Simulation summary

BeMgSe$_3$Zn (P3m1, no. 156) by GGA-PBEsol (remark: without LO-TO splitting) => top zone-centre optical mode 516 cm⁻¹
BiSc$_3$SeTe$_5$ (Cm, no. 8), biaxial ε$_∥$ = -1%, (100) plane by rVV10 (remark: without LO-TO splitting) => top zone-centre optical mode 247 cm⁻¹
LaYTl2S4 (P2/m), +0.8% biaxial strain in the (001) plane by r2SCAN meta-GGA (remark: without LO-TO splitting) => top zone-centre optical mode 263 cm⁻¹
Ga$_4$SrZn (P6/mmm, no. 191) by HISS (remark: without LO-TO splitting) => top zone-centre optical mode 187 cm⁻¹
I$_6$VZr (P-31m, no. 162) by PET-OMat-S+D3(BJ) (machine-learned potential) (remark: not the ground state; without LO-TO splitting) => top zone-centre optical mode 221 cm⁻¹
potassium hexafluoroiodate (KIF$_6$) (R-3, no. 148) by PET-MAD-S 1.6 (machine-learned potential) (remark: without LO-TO splitting) => top zone-centre optical mode 572 cm⁻¹
TiAl2 (Cmmm), +6.75% shear strain between [100] and [001] by MACE-MPA-0 (machine-learned potential) (remark: without LO-TO splitting) => top zone-centre optical mode 372 cm⁻¹
Mg$_3$S$_5$SeZn$_3$ (P3m1, no. 156) by PET-OMAD-S (machine-learned potential) (remark: without LO-TO splitting) => top zone-centre optical mode 402 cm⁻¹